1. FrAl2F7 in P2/m, #10: r2SCAN shifted to the HSE06 gap with spin–orbit coupling n(589 nm) at 45° from the a axis 1.42, refractive index at 589 nm at 30° to the c axis 1.43, refractive index at 589 nm for light polarized along b 1.45